Computed values

[PBE0-1/3] MgInAlTe4 in I-4, -1% uniaxial strain along [100]: calculated band gap = 3.3 eV
[LDA] Rh4TiZn3 in P4/mmm, on the lattice of Al3TiRh4: calculated band gap = 0.0 eV
[r2SCAN+D3(BJ)+SOC] Al2As3Ga2P in R3m: calculated band gap = 1.5 eV
[HSEsol+SOC] HfN4Nb2Ta in Pmm2: calculated band gap = 0.0 eV
[GGA-PBEsol] Cu2InRh in I-4m2, on the lattice of RhZn2In: calculated band gap = 0.0 eV
[RS-DDH] AlNbO4 in Cmmm: calculated band gap = 3.4 eV
[HSE] Au2Br5I3Tl2 in P1, -1.5% biaxial strain in the (001) plane: calculated band gap = 1.0 eV
[HISS] Hf2S2Se4Ti in C2/m: calculated band gap = 1.2 eV
[GLLB-SC] Mg2SeTe in R-3m, -0.8% biaxial strain in the (0001) plane: calculated band gap = 1.8 eV
[HSE] Al2LaCu in F-43m, on the lattice of Mg2LaCu: calculated band gap = 0.0 eV
[HSE] BaSr2Te3 in P-3m1: calculated band gap = 2.4 eV
[GW (G0W0@r2SCAN)] FI2KSn in P21/m, +3% biaxial strain in the (001) plane, other dimensions held: calculated band gap = 4.1 eV
[GGA-PBEsol] AsIn6P3Sb2 in P3m1, -1.5% uniaxial strain along [1-100]: calculated band gap = 0.0 eV
[r2SCAN+D3(BJ)-ATM+SOC] F2OTe in Pca21: calculated band gap = 3.8 eV
[evGW0@r2SCAN] GaInO6SnSr in R3: calculated band gap = 3.6 eV
[r²SCAN] Sr2AsI in R-3m: calculated band gap = 1.8 eV
[HISS] BeCu2SnTe4 in I-4, -1.6% uniaxial strain along [100]: calculated band gap = 1.2 eV
[mBJ] BGaP2 in R3m, +1.5% biaxial strain in the (10-10) plane: calculated band gap = 1.0 eV
[HSE] In2Te in Cmcm, +2% biaxial strain in the (100) plane, other dimensions held: calculated band gap = 0.0 eV
[GGA-PBEsol] Hg3CdSe2Te2 in R3m, on the lattice of Hg3ZnSe2Te2: calculated band gap = 0.0 eV
[WC] AsCsMg2NaP in Imm2: calculated band gap = 0.9 eV
[DD-r2SCANH] YNbO4 in F-43m: calculated band gap = 8.8 eV [experimental value: YNbO4 (C2/c): optical gap 4.3 eV (luminescence excitation spectrum)]
[WC] In3Ti4 in P6/mmm: calculated band gap = 0.0 eV
[HSE06+D3(BJ)] F2OSe in P1: calculated band gap = 5.8 eV
[MS1] SnVZr in I4/mmm: calculated band gap = 0.0 eV
[HSE] ZnSnO3 in Amm2, on the lattice of ZnGeO3: calculated band gap = 2.2 eV [experimental value: ZnSnO3 (phase not stated): band gap 3.5 eV (1e+20 carriers per cm³)]
[vdW-DF3-opt1] RhGeO4 in Cmmm, +2% uniaxial strain along [010]: calculated band gap = 0.0 eV
[revM11] Hg4SSe3 in Cm, on the lattice of Cd4SSe3: calculated band gap = 3.9 eV
[r²SCAN] FScSe in C2/m: calculated band gap = 2.0 eV
[HSE] Zn2SSe in I-42d, -0.5% biaxial strain in the (110) plane: calculated band gap = 2.8 eV
[LDA] Be4KLi2NaP4 in C2/m: calculated band gap = 1.1 eV
[r²SCAN] Al2Ga3N6Sc in P-4m2: calculated band gap = 2.8 eV